{"compound": "tetragonal LiSrP", "space_group": "P4/nmm, tetragonal", "system": "phosphorus-site selenium (SeP), 1-in-16 replacement", "method": "GGA-PBEsol", "calculated widest gap in the density of states around EF [eV]": 0.766, "calculated energy of the lowest unoccupied state relative to the highest occupied state [eV]": 0.000}
{"compound": "trigonal TiSi₇C₈", "space_group": "P3m1, trigonal", "system": "carbon-site nitrogen (NC) (site 4 of 8), with 4.17% nitrogen", "method": "GGA-PBEsol", "remark": "doubtful: the moment doesn't fit the electron count, so bands are partly filled on this k-mesh", "total magnetic moment per cell [Bohr magnetons]": 0.823, "largest on-site spin moment [Bohr magnetons]": 0.085}
{"compound": "tetragonal WPt₃Cu₂(101)", "space_group": "P4/mmm, tetragonal", "system": "5.4 Å thick film", "method": "LDA", "density of states within about 0.2 eV of the Fermi energy [states/eV per atom]": 0.748}
{"compound": "Ti₂Co₇", "system": "(001) slab, around 12 angstroms thick, outermost cobalt swapped out for nickel", "method": "PBEsol+DMFT", "maximum long-time d-shell magnetic moment in the paramagnetic phase [Bohr magnetons]": 0.501, "maximum instantaneous local moment of a d shell [Bohr magnetons]": 1.641, "QP mass enhancement": 1.740}
{"compound": "Co2PtNi9", "space_group": "P-3m1", "method": "PBEsol+DMFT", "calculated band-gap energy [eV]": 0.00}
{"compound": "monoclinic Ca₅In₂", "space_group": "C2/c, monoclinic", "system": "indium-site mercury (HgIn), 1-in-8 replacement", "method": "vdW-DF3-opt1", "density of states within about 0.4 eV of the Fermi energy [states/eV per atom]": 0.738}
{"compound": "PtCuAl", "space_group": "P-3m1", "method": "HSE", "density of states within about 0.4 eV of the Fermi energy [states/eV per atom]": 0.277}
{"compound": "CuZnAs", "space_group": "P63mc", "system": "(11-20) surface, 4.1 Å film", "method": "r²SCAN", "average nearest-neighbor distance ⟨dNN⟩ [Å]": 2.371, "film thickness measured between the outermost atomic centers [Å]": 3.109, "minimum interatomic distance [Å]": 2.369}
{"compound": "tetragonal Fe₂CoPt(100)", "space_group": "I4̄m2, tetragonal", "system": "7.2 Å thick film", "method": "HSE", "remark": "doubtful: the cells may be in different spin or electronic states, so their differences needn't come from the stated change", "magnetic moment per atom [μB/atom]": 2.20}
{"compound": "monoclinic MoReS₄", "space_group": "Pm, monoclinic", "system": "isolated sheet, 2-layer", "method": "r2SCAN+D3(BJ)", "cleaving energy [J m⁻²]": 0.47}
{"compound": "tetragonal Au₃SnSb₂", "space_group": "I4/mmm, tetragonal", "system": "neutral gold vacancy (VAu) (next to 2 Sb and 4 Sn), 30 atoms per supercell", "method": "r²SCAN", "average outward displacement of the defect's nearest neighbors [Å]": 0.120, "greatest distance moved by any host atom [Å]": 0.175}
{"compound": "β-LiSn(001)", "system": "17.1 Å thick film", "method": "r²SCAN", "work function φ [eV]": 4.04}
{"compound": "alpha-uranyl oxide(101̄0)", "space_group": "P3̄m1, trigonal", "system": "16.3 Å thick film", "method": "HSE", "surface energy σ [J m⁻²]": 0.62}
{"compound": "monoclinic Mg₂Zn₃S₄Se", "space_group": "Cm, monoclinic", "system": "neutral zinc vacancy (VZn) (next to 4 S), 30 atoms per supercell", "method": "SCAN", "remark": "doubtful: the moment doesn't fit the electron count, so bands are partly filled on this k-mesh", "total magnetic moment per cell [Bohr magnetons]": 1.696, "largest on-site spin moment [Bohr magnetons]": 0.295}
{"compound": "InGa4NAs4", "space_group": "Cm", "system": "neutral As-on-Ga antisite (site 4 of 4), 30-atom cell", "method": "r²SCAN", "remark": "doubtful: the k-mesh, or the interpolation on it, may be too coarse", "total magnetic moment per cell [Bohr magnetons]": 0.222, "largest on-site spin moment [Bohr magnetons]": 0.023}
{"compound": "orthorhombic PdPS (palladium phosphide sulfide)", "space_group": "Pbcn, orthorhombic", "system": "isolated sheet, 1L nanosheet", "method": "SCAN+rVV10", "ionization potential (IP) [eV]": 6.07}
{"compound": "Co3Al", "space_group": "Fm-3m", "method": "r²SCAN", "magnetic moment per atom [μB/atom]": 1.23}
{"compound": "trigonal ordered SnS₁.₅Se₀.₅", "space_group": "P3m1, trigonal", "system": "sulfur-site chlorine (ClS) (site 4 of 6), 1-in-18 replacement", "method": "rev-vdW-DF2", "remark": "doubtful", "substitutional energy [eV]": -0.38}
{"compound": "orthorhombic SrAl₂Se₄", "space_group": "Cccm, orthorhombic", "system": "aluminum-site germanium (GeAl), 1-in-16 replacement", "method": "GGA-PBEsol", "total magnetic moment per cell [Bohr magnetons]": 1, "largest on-site spin moment [Bohr magnetons]": 0.161}
{"compound": "tetragonal BaCu₂O₂", "space_group": "I4₁/amd, tetragonal", "system": "copper-site nickel (NiCu), 1-in-12 replacement", "method": "r²SCAN", "substitutional energy [eV]": 0.42}
{"compound": "rhombohedral TiAl₂Cu₂", "space_group": "R3̄m, rhombohedral", "method": "GGA-PBEsol", "density of states within about 0.4 eV of the Fermi energy [states/eV per atom]": 0.671}
{"compound": "orthorhombic GdSI", "space_group": "Pmmn, orthorhombic", "system": "isolated sheet, 1L nanosheet", "method": "r2SCAN+D3(BJ)", "magnetic moment per atom [μB/atom]": 2.33}
{"compound": "tetragonal Au₂Zn₂In", "space_group": "I4/mmm, tetragonal", "system": "indium-site lead (PbIn), 1-in-5 replacement", "method": "WC", "remark": "doubtful: it includes the strain energy of another functional's geometry", "substitutional energy [eV]": 0.07}
{"compound": "tetragonal CoB (cobalt monoboride)", "space_group": "I4₁/amd, tetragonal", "system": "(110) face, 4.1 Å thick film", "method": "GGA-PBEsol", "density of states within about 0.2 eV of the Fermi energy [states/eV per atom]": 0.645}
{"compound": "hexagonal Ta₆Ga₅", "space_group": "P6₃/mmc, hexagonal", "system": "neutral gallium vacancy (VGa) (next to 8 Ta), 44 atoms per supercell", "method": "HSE", "density of states within about 0.4 eV of the Fermi energy [states/eV per atom]": 0.334}
{"compound": "monoclinic Ga₄Al₂N₃P₃", "space_group": "P2, monoclinic", "method": "GGA-PBEsol", "lattice parameter a [Å]": 4.970, "lattice parameter b [Å]": 4.943, "c lattice constant [Å]": 7.815}
{"compound": "Ca2Ti3O8", "space_group": "C2/m", "system": "(110) surface, 15.7 Å film", "method": "HSE", "average nearest-neighbor distance ⟨dNN⟩ [Å]": 1.936, "film thickness measured between the outermost atomic centers [Å]": 14.46, "minimum interatomic distance [Å]": 1.704}
{"compound": "TiCoAl2", "space_group": "R-3m", "system": "(11-20) surface, 6.9 Å film", "method": "r2SCAN+rVV10", "remark": "doubtful: it includes the strain energy of another functional's geometry", "surface energy σ [J m⁻²]": 1.73}
{"compound": "K2PtAs2", "space_group": "Cmcm", "system": "(100) surface, 6.3 Å film", "method": "GGA-PBEsol", "E_vac − E_CBM [eV]": 1.32}
{"compound": "rhombohedral MgPtO₃", "space_group": "R3c, rhombohedral", "system": "magnesium-site indium (InMg), 1-in-8 replacement", "method": "MN15-L", "remark": "doubtful: the moment doesn't fit the electron count, so bands are partly filled on this k-mesh", "R at 589 nm [%]": 28.96, "n(589 nm)": 3.323, "k (589 nm)": 0.154, "n(193 nm)": 1.153, "k (193 nm)": 1.454}
{"compound": "Sr2Cu2SbAs", "space_group": "Imma", "method": "LDA", "density of states within about 0.4 eV of the Fermi energy [states/eV per atom]": 0.121}
{"compound": "L12 NbRu₃", "space_group": "Pm3̄m, cubic", "system": "ruthenium-site lithium (LiRu), 1-in-24 replacement", "method": "GGA-PBEsol", "substitutional energy [eV]": 0.88}